Computed values

When a neutral vacant iridium site in ZrTiFe2Ir2Al2 (P-4m2) (32-site supercell, all Δμ = 0 relative to the elemental phases) is calculated with r²SCAN (remark: doubtful: a missing or small moment may come from starting with too little spin, or none), the E_f is 3.9 eV. We ran r²SCAN+D3(BJ)-ATM on a selenium atom occupying a zinc lattice site in stannite Cu2ZnSiTe4 (I-42m) (1 out of 4) and found that its calculated widest band gap in the vicinity of the Fermi level is 0.314 eV and its calculated energy of the lowest unoccupied state relative to the highest occupied state is 0.314 eV. As measured, undoped Cu2ZnSiTe4 (tetragonal, I-42m) has a band gap of 1.47 eV. We ran r²SCAN+SOC on Cd substituting for Ta in L12 TaIr3 (Pm-3m) (1 in 8) and found that its DOS near EF (about ±0.4 eV) is 0.498 states/eV per atom. When the (100) face of MgPt2Al (I4/mmm) (4.1 Å thick film) is calculated with HSE03+SOC (remark: doubtful: it includes the strain energy of another functional's geometry), the surface energy per unit area is 1.4 J m-2. We ran HSE06+D3 on a freestanding sheet of Ag2HfCl6 (P-31m) (1 ML) and found that its energy of cleavage is 0.1 J m-2. We ran HSE on the (10-10) surface of Y2FeCo3 (P63/mmc) (8.8 Å film) (remark: doubtful: the cells may be in different spin or electronic states, so their differences needn't come from the stated change) and found that its workfunction is 2.8 eV. We ran r²SCAN on Ni3Pd3InSn (Pm) and found that its DOS near EF (about ±0.4 eV) is 0.908 states/eV per atom. When Cs2Rb2Ag3AuS2Se2 (P1) is calculated with r²SCAN, the conduction-band effective mass is 0.47 m_0. When the (010) surface of Ca2MgPd2 (Immm) (11.7 Å film) is calculated with GGA-PBEsol, the DOS near EF (about ±0.2 eV) is 0.511 states/eV per atom. When a freestanding sheet of zinc dibromide is calculated with r²SCAN, the electron affinity is 3.2 eV. We ran r²SCAN on Pd substituting for Ag in AuAgF6 (P312) (1 in 6) and found that its net spin magnetisation per cell is 3 μB and its maximum local spin moment is 0.443 μB. When HfPt2Se4TeS (P1) is calculated with r²SCAN+D3(BJ) (remark: doubtful: it includes the strain energy of another functional's geometry), the ΔEf is -0.8 eV per atom. We ran GGA-PBEsol on the (11-20) surface of Co2NiCu (P3m1) (6.2 Å film) and found that its DOS near EF (about ±0.2 eV) is 1.005 states/eV per atom, its spin polarization near EF is -67.38 % and its maximum local spin moment is 1.912 μB. When a nitrogen atom occupying an oxygen lattice site (site 1 of 4) in MoInO4 (P2_1/c) (1 out of 32) is calculated with PBEsol+DMFT, the largest long-lived d-shell local moment in the paramagnetic state is 0.827 μB and the largest instantaneous d-shell moment m_inst is 1.692 μB. We ran rVV10 on a freestanding sheet of AuHS (Aem2) (3L) and found that its calculated minimum vertical band gap is 1.774 eV. When a neutral Y vacancy in Y2ScN3 (Cmc21) (36-atom cell, from the pure elements) is calculated with r²SCAN, the E_f is 9.6 eV. When a neutral lead antisite on the cadmium site in Pb2CdSe3 (P-3m1) (24-site supercell, all Δμ = 0 relative to the elemental phases) is calculated with PET-OMat-S (machine-learned potential), the E_f is 0.0 eV. When a neutral vacant sulfur site (next to 3 Al and 1 Ga) in GaAlS3 (Cmc2_1) (30-atom supercell) is calculated with HSE06+D3(BJ), the calculated widest band gap in the vicinity of the Fermi level is 3.007 eV and the calculated energy of the lowest unoccupied state relative to the highest occupied state is 3.007 eV. When the (311) face of L12 AuCu3 (5.6 Å thick film) is calculated with HSE, the calculated energy band gap is 0.0 eV. In the lab, bulk AuCu3 (Pm-3m) shows a band gap of 0 eV (a metal, no gap). We ran HISS on the (110) surface of Hf2FeIn (P4/mmm) (6.4 Å film) (remark: doubtful) and found that its DOS near EF (about ±0.2 eV) is 0.597 states/eV per atom. When the (10-10) surface of YRhZn (P-62m) (6.1 Å film) is calculated with MACE-MPA-0 (machine-learned potential), the surface energy per unit area is 1.2 J m-2. We ran HSE on the (100) face of ordered Sc0.75In0.25N (I4/mmm) (4.5 Å thick film) and found that its calculated energy band gap is 2.3 eV. When TiTaIr2 (P4/mmm) is calculated with GGA-PBEsol, the DOS near EF (about ±0.4 eV) is 0.650 states/eV per atom. When In5GaSe4S2 (P3m1) is calculated with DFT-LDA, the calculated widest band gap in the vicinity of the Fermi level is 0.300 eV and the calculated energy of the lowest unoccupied state relative to the highest occupied state is 0.300 eV. We ran HISS+SOC on CdTe (Pbca) and found that its calculated minimum vertical band gap is 1.670 eV. As measured, CdTe (zincblende, F-43m) has a band gap of 1.4 eV. When a (010)-oriented film of silver(II,III) oxide (t ≈ 9 Å, outermost O atoms replaced with S) is calculated with AM05, the DOS near EF (about ±0.2 eV) is 0.459 states/eV per atom. When a freestanding sheet of Mo2S2SeTe (Cm) (2L) is calculated with r²SCAN+D3(BJ), the reciprocal of the direction-averaged inverse hole effective mass is 1.863 m_0. We ran rVV10 on Sn substituting for V in VTe2 (P-3m1) (1 in 9) and found that its substitution energy E_sub is 0.6 eV. When the (110) surface of Sc4Te4Se (C2/m) (3.8 Å film) is calculated with DFT-LDA, the workfunction is 4.4 eV. When a neutral Ga-on-Sb antisite (next to 1 Ga and 3 In) in In3Ga3As4Sb2 (Pm) (24-atom cell) is calculated with optB86b-vdW, the calculated energy of the lowest unoccupied state relative to the highest occupied state is 0.000 eV. We ran optB88-vdW on a (100)-oriented film of RhPt5 (thickness t ≈ 10 Å) and found that its DOS near EF (about ±0.2 eV) is 1.825 states/eV per atom. We ran TM on a neutral vacant phosphorus site in SrMoNiP2 (I-4m2) (25-atom supercell) and found that its DOS near EF (about ±0.4 eV) is 0.620 states/eV per atom.